Crystal	Symmetry	Method	Remark	Result
tetragonal Ga₅Au₃La₂	P4mm, tetragonal	r2SCAN	-	E_f -0.72 eV per atom
tetragonal ferrous oxide (FeO)	P4₂/mmc, tetragonal	r2SCANh	-	magnetization M 0.00 Bohr magnetons per atom
HgF2	P-62m	r2SCAN+rVV10	-	calculated smallest direct gap 1.46 eV
Ba4Cu2InVO10	Fmm2	a study of an altermagnet's splitting in HSE06 (with r2SCAN's k-mesh correction)	from a coarse k-mesh	average altermagnetic splitting ⟨ΔE⟩ from HSE06 0.039 eV